Calculated properties

HSE06 (partly with r2SCAN force constants) + T-matrix and Boltzmann transport run on 4H-silicon carbide, Fe replacing C, 4H, quasi-cubic C site (k), defect charge +1, 1 unpaired electron, Fe relaxed away from the site, vacancy–interstitial-like, phonon–free-carrier scattering neglected, defect density 1e20 cm⁻³ (remark: the same calculation in r2SCAN missed its lab check on dopants that give free carriers; the defect's scattering is probably a little low; leaves out scattering by the defect's spin or reorientation; may not be converged in the phonon mesh; from a small supercell, whose images affect the defect strongly) finished: in-plane (⊥ c) lattice thermal conductivity at 300 K = 160 W/mK, c-axis lattice thermal conductivity κL at 300 K = 146 W/mK